DFT results

bcc Mo(110) / 7.5 N atoms per nm² / CsCl-type NiAl(110) junction, bottom-to-top order, 9:6 surface-cell match, maximum strain 2.5%, 16° twist between close-packed rows of successive crystals; DFT-r2SCAN (remark: an idealized interface; a lower structure may exist); mean Bader charge of the interlayer's N atoms: -1.51 e; nearest-neighbor N-Al distance (shortest): 2.96 angstrom; nearest-neighbor N-Ni distance (shortest): 3.23 angstrom; nearest-neighbor N-Mo distance (shortest): 2.01 angstrom